Calculated properties

| formula | system | functional | remark | result |
|---|---|---|---|---|
| bare AlN(11-20) | reaction AlCl3(g) → AlCl2* + Cl* (dissociative adsorption; AlCl2 goes to the N atom and Cl to the Al atom) at two bonded surface atoms (bare Al and bare N), 1.07 nm² cell | HSE06-D3(BJ)//r2SCAN+rVV10 | not checked against measurements | E<sub>ads</sub> before reaction (negative = bound) -4.10 eV; reaction energy ΔE<sub>r</sub> with respect to the isolated reactants -2.93 eV |
| 3-atom Nb cluster on bare β-Si<sub>3</sub>N<sub>4</sub>(0001) | lowest form found, unreacted with the surface | r2SCAN+rVV10 | this method missed its lab check; a much lower form may have been missed; rests on an intact structure that is metastable against reacting with the surface; the surface is metastable, as it has a lower form | per-atom dissociation energy of the supported cluster into isolated adatoms -0.45 eV |